Calculated properties

AgCo2O4 [P2/c] by r2SCAN+U -> largest atomic moment 1.07 μB, magnetisation 0.00 T, lead of parallel spins over the best other order -11 meV per magnetic atom
Sb2SiS6 [P-1] by r2SCAN+rVV10 -> computed least direct gap 2.03 eV
NdCuO3 [R-3c] by r2SCAN+U -> energy of formation -2.22 eV/atom
YGaO2 [P3m1] by r²SCAN -> energy of formation -2.79 eV/atom
Be2(NO3)3F [C2] by r2SCAN+rVV10 -> volume 15.9 Å³/atom
GaHfN2 [P63/mmc] by r²SCAN -> density 7.44 g/cm³, energy above competing phases 272 meV/atom, cohesive energy 5.73 eV/atom
Co4Sn5 [C2/m] by r²SCAN -> net moment 0.00 μB/atom
ZrAg4As3 [I4/mmm] by r2SCAN+rVV10 -> density 7.86 g/cm³, energy above competing phases 293 meV/atom, cohesive energy 3.56 eV/atom, states at Fermi level 0.42 per eV per atom
CoNb2N3 [P63/mcm] by r²SCAN -> density 7.78 g/cm³, energy above competing phases 94 meV/atom, cohesive energy 6.18 eV/atom, states at Fermi level 0.32 per eV per atom
LuFeCuGe2 [I-4m2] by GGA-PBEsol -> volume 15.7 Å³/atom
C26H26O2N10S14 [P-1] by HSE06+D3 -> computed least direct gap 1.57 eV, density 1.67 g/cm³, energy above competing phases 294 meV/atom
nickel(II) pyrovanadate [Fdd2] by r2SCAN+U -> largest altermagnetic splitting 0.46 eV, mean altermagnetic splitting 0.051 eV, lead of the best altermagnetic order over the best other 0.3 meV per magnetic atom
AlO(NO3) [Pca21] by r2SCAN+rVV10 -> energy of formation -1.52 eV/atom
HfSnWSe6 [P-31m] by r2SCAN+rVV10 -> volume 24.9 Å³/atom
CoAl(B3O7)(OH) [Pna21] by r²SCAN -> net moment 0.00 μB/atom
RuSF2 [P21] by r2SCAN+rVV10 (remark: the magnetic order is undecided) -> largest atomic moment 1.07 μB, magnetisation 0.00 T, size of the spin polarisation at Fermi level 0.00 %, lead of parallel spins over the best other order -5 meV per magnetic atom
Zr2TiMo4CrN3 [P4/mmm] by GGA-PBEsol -> volume 12.7 Å³/atom
NbSe4 [P4/mcc] by r²SCAN -> shear modulus 40 GPa, Young's modulus 97 GPa
LiBe4P3 [I4mm] by r²SCAN -> volume 14.3 Å³/atom
Sc2TeSe [R3m] by r²SCAN -> shear modulus 47 GPa, Young's modulus 117 GPa
HfTa2W4 [R-3m] by r²SCAN -> energy of formation -0.06 eV/atom
Sr2HfRuO6 [I4/m] by r²SCAN -> volume 12.9 Å³/atom
Mg2Pd3F15 [P-1] by r²SCAN -> volume 12.2 Å³/atom
Ti2Ga2N [C2/m] by r²SCAN -> computed band gap 0.00 eV
Nb2Mn3Be [P63/mmc], double counting: fixed, bands: pbesol, kelvin: 600 by PBEsol+DMFT at 600 K with a fixed double counting -> magnetic ions' share of the states at the poorer edge of the gap by DMFT, taken as 0 if there is no gap or a wide band sets it 0.00 %
VW2O6 [P42/mnm] by r2SCAN+U (remark: the magnetic order is undecided) -> net moment 0.56 μB/atom
Li3Y2InF12 [C2/c], gap: G0W0 by G0W0 from r2SCAN (remark: may be a smaller cell's indirect gap) -> computed least direct gap by G0W0, before the exciton 9.78 eV
MnSnO4 [I41md], (110) surface by r2SCAN+U -> surface energy 1.32 J/m2
BaNiInO4 [P-1] by r2SCAN+U -> volume 13.6 Å³/atom
ScTh2N3Se [R3m] by r²SCAN -> net moment 0.00 μB/atom
Mn2GeWO6 [P-1] by r2SCAN+U -> net moment 0.00 μB/atom
HfTi2Nb6WSe16 [P-6m2] by r2SCAN+rVV10 -> largest atomic moment 0.71 μB, magnetisation 0.00 T, size of the spin polarisation at Fermi level 0.00 %